With LDA+SOC, we obtain for PbCl4 in C2/c, #15 (at 4.5 GPa) (remark: without LO-TO splitting) a highest zone-center phonon frequency of 348 cm⁻¹.
With PET-OMAD-S (machine-learned potential), we obtain for Cu2CdPbS2Se2 in C2, #5 (on the lattice of Cu2CdGeS2Se2) (remark: without LO-TO splitting) a highest zone-center phonon frequency of 347 cm⁻¹.
With DFT (r2SCAN), we obtain for Ge5Si in P-3m1 (remark: without LO-TO splitting) a highest zone-center phonon frequency of 396 cm⁻¹.
With DFT (r2SCAN), we obtain for CsCd4P2As in P4/mmm, #123 (on the lattice of CsMg4P2As) (remark: without LO-TO splitting) a highest zone-center phonon frequency of 267 cm⁻¹.
With DFT (PBEsol), we obtain for CoNi4 in Immm (remark: without LO-TO splitting) a highest zone-center phonon frequency of 285 cm⁻¹.
With PET-OMat-S+D3(BJ) (machine-learned potential), we obtain for Mg2CdHg4Te7 in R3m (remark: without LO-TO splitting) a highest zone-center phonon frequency of 264 cm⁻¹.
Calculations on Sn2O3 in C2/m, #12 with r²SCAN+D3(BJ) (remark: without LO-TO splitting) yield a highest zone-center phonon frequency of 687 cm⁻¹.
With PBEsol+U, we obtain for Li4AuNI2 in Immm, #71 (remark: without LO-TO splitting) a highest zone-center phonon frequency of 667 cm⁻¹.
Calculations on Mg2Cd4ZnS7 in R3m with DFT (PBEsol) (remark: without LO-TO splitting) yield a highest zone-center phonon frequency of 390 cm⁻¹.
With MACE-MPA-0 (machine-learned potential), we obtain for Ti2Pd2LiAg in Amm2, #38 (remark: without LO-TO splitting) a highest zone-center phonon frequency of 450 cm⁻¹.
Calculations on CaAgSeI in R-3m, #166 with SevenNet-0+D3(BJ) (machine-learned potential) (remark: without LO-TO splitting) yield a highest zone-center phonon frequency of 202 cm⁻¹.
Calculations on Cu2In2S3Te in C2, #5 (+2.4% shear strain between [100] and [010]) with PET-MAD-S 1.6+D3(BJ) (machine-learned potential) (remark: without LO-TO splitting) yield a highest zone-center phonon frequency of 312 cm⁻¹.
With DFT (r2SCAN), we obtain for CsLiGa2S4 in I-4, #82 (remark: without LO-TO splitting) a highest zone-center phonon frequency of 365 cm⁻¹.
Calculations on Zn5S2Se3 in I-4m2 with DFT (r2SCAN) (remark: without LO-TO splitting) yield a highest zone-center phonon frequency of 319 cm⁻¹.
With BEEF-vdW, we obtain for CdSnBr6 in R-3, #148 (remark: without LO-TO splitting) a highest zone-center phonon frequency of 172 cm⁻¹.
With DFT (PBEsol), we obtain for Ge2Pb5C in Pmm2, #25 (remark: without LO-TO splitting) a highest zone-center phonon frequency of 652 cm⁻¹.